First-principles data

perovskite SrTiO₃ supercell of 8 formula units with 1 Ti replaced by In and another 1 by Nb, lowest-energy configuration found, zero stress, space group P1, pseudocubic axes with a ≤ b ≤ c | PBEsol on r²SCAN+rVV10 geometries (remark: not checked against measurements) | mean Born effective charge of Nb along a 8.02 e | mean Born effective charge of Nb along b 6.50 e | mean Born effective charge of Nb along c 8.06 e | mean Born effective charge of In along a 4.11 e | mean Born effective charge of In along b 4.11 e | mean Born effective charge of In along c 4.11 e